Calculated properties

PBEsol on rescaled r²SCAN geometries predicts that a free-standing 1.78 nm thick (001) film of TiSi₂ [No. 63] (at 300 K, for charge transport in the [100] direction in a slab of 10 atomic planes) (remark: not checked against measurements) has a ballistic conductance per width (Fermi level shifted by -0.2 eV) of 8.16 G₀/nm, a ballistic conductance per width (Fermi level shifted by -0.1 eV) of 7.49 G₀/nm, a ballistic conductance per width (Fermi level shifted by +0.1 eV) of 5.64 G₀/nm and a ballistic conductance per width (Fermi level shifted by +0.2 eV) of 7.25 G₀/nm. HISS + one-dimensional multiphonon theory with HSE06 coupling gives the magnesium vacancy in rock-salt MgO (net spin moment: 3 μB for charge +1, 2 μB for charge 0) (remark: the carrier changes its orbital on the way; from an extrapolated curve; such values missed their lab check badly, and real capture can be far faster) a direct multiphonon capture cross-section at 300 K (hole capture at charge 0) of 6.2e-16 cm². r²SCAN+rVV10 gives the reaction SiH4 → SiH3* + H* (dissociative adsorption) on bare monoclinic HfO2(-111) (1.31 nm² cell) a Si-O distance at the transition state (a bond that the reaction forms) of 1.66 Å, a H-Hf distance at the transition state (a bond that the reaction forms) of 1.90 Å, a Si-H distance at the transition state (a bond that the reaction breaks) of 2.22 Å and a lower bound on the transition state's imaginary frequency of 273 cm-1. r²SCAN+rVV10 predicts that perovskite-phase SrTiO₃ with Ba occupying 4 of the Sr sites in 8 formula units (one quasi-random cell, (111) film at 0% biaxial strain, space group Cc) (remark: not checked against measurements; for one orientation of the dopants) has a mean bond length of Sr of 2.764 Å, a shortest bond of Sr of 2.676 Å, an effective coordination number of Sr of 11.8, a largest displacement of Sr from its ideal site of 0.10 Å, a mean bond length of Ba of 2.814 Å and a shortest bond of Ba of 2.742 Å.